First-principles data

Task: estimate the r²SCAN+rVV10 result for a C atom (bonded to O and Co, and to 3 Ru of the surface; one of 2 alike) of intact adsorbed CoCp(CO)2 on Ru(0001), with a quarter layer of O in hcp hollows (2×2) (coverage 0.99 per nm²).
Answer: bond length C-O 1.24 Å, bond length C-Co 1.88 Å, shortest bond length C-Ru (to the surface) 2.12 Å, longest bond length C-Ru (to the surface) 2.20 Å and height above the adsorbate-free surface's top heavy atom 0.4 Å

Q: What does RPBE at r²SCAN's lattice give for the Sc_Hf–C_O complex in polar orthorhombic HfO2 (Pca2_1, orthorhombic) (C1-symmetric defect at the 3-fold O site, q = -1) (remark: the structure may be metastable in r2SCAN)?
A: The bond length C-O (at the defect) is 1.554 Å.

Q: What does HSE06 at r²SCAN's lattice give for the Zr_Si–C_O complex in low quartz (SiO2) (q = +2, point group C1)?
A: The bond length C-O (at the defect) is 1.259 Å.

Q: What does r²SCAN+rVV10 give for a C atom (bonded to O and 2 C, and to Mo of the surface) of intact adsorbed acetone on bare (110)-oriented molybdenum surface (adsorbed at a surface density of 0.89 × 10¹⁴ per cm²)?
A: The bond length C-O is 1.46 Å, the shortest bond length C-C is 1.50 Å, the longest bond length C-C is 1.51 Å, the bond length C-Mo (to the surface) is 2.17 Å and the height above the adsorbate-free surface's top heavy atom is 2.2 Å.

Task: estimate the r²SCAN+rVV10 result for a C atom (bonded to O, and to 3 Rh of the surface) of intact adsorbed CO on bare (111)-oriented rhodium surface (adsorbed at a surface density of 1.01 × 10¹⁴ per cm²).
Answer: bond length C-O 1.18 Å, shortest bond length C-Rh (to the surface) 2.06 Å, longest bond length C-Rh (to the surface) 2.07 Å and height above the adsorbate-free surface's top heavy atom 1.4 Å